Calculated properties

| Formula | Case | Functional | Remark | Result |
|---|---|---|---|---|
| the reaction CH3OH* + Cl* → CH3O* + HCl* on Mo(110) precovered with 8.9 Cl per nm² | 1.12 nm² cell | rev-vdW-DF2 | the saddle has no imaginary mode on a rigid slab | O-H distance in the transition state (breaking bond) 1.11 Å; H-Cl distance in the transition state (forming bond) 1.66 Å; net Bader charge on the adsorbate in the transition state -0.66 e; zero-point correction to the forward barrier -0.03 eV |
| CH3OH(ads) → CH3O(ads) + H(ads) on MeCp-covered Ir(211) (1.6 MeCp/nm²) | 1.82 nm² cell | rev-vdW-DF2 | - | O-H distance in the transition state (breaking bond) 1.36 Å; magnitude of the transition state's imaginary frequency (rigid slab) 1124 cm-1; net Bader charge on the adsorbate in the transition state -0.20 e; zero-point correction to the forward barrier -0.20 eV |
| reaction of adsorbed H2O with adsorbed fluorine to form adsorbed HF and adsorbed OH on Al/Cu-terminated θ-CuAl2(101) | - | rev-vdW-DF2 | - | O-H distance in the transition state (breaking bond) 2.50 Å; H-F distance in the transition state (forming bond) 0.94 Å; magnitude of the transition state's imaginary frequency (rigid slab) 316 cm-1; net Bader charge on the adsorbate in the transition state -0.87 e; zero-point correction to the forward barrier -0.06 eV |
| reaction OH* → H* + O* on Si/Ti-terminated C54-TiSi2(131) (axes a < b < c) | - | rev-vdW-DF2 | the surface itself rearranges | O-H distance in the transition state (breaking bond) 1.36 Å; magnitude of the transition state's imaginary frequency (rigid slab) 1194 cm-1; net Bader charge on the adsorbate in the transition state -1.16 e; zero-point correction to the forward barrier -0.13 eV |
| surface reaction HCOOH* → HCOO* + H* over Rh(111) in the presence of 1.9 adsorbed acac groups per nm² | 1.57 nm² cell, acac: acetylacetonate | rev-vdW-DF2 | - | O-H distance in the transition state (breaking bond) 1.47 Å; magnitude of the transition state's imaginary frequency (rigid slab) 686 cm-1; net Bader charge on the adsorbate in the transition state -0.37 e; zero-point correction to the forward barrier -0.20 eV |
| OH* + * → H* + O* on Al/Ru-terminated RuAl(110), with * a surface site | - | rev-vdW-DF2 | - | O-H distance in the transition state (breaking bond) 1.39 Å; magnitude of the transition state's imaginary frequency (rigid slab) 1194 cm-1; net Bader charge on the adsorbate in the transition state -1.17 e; zero-point correction to the forward barrier -0.15 eV |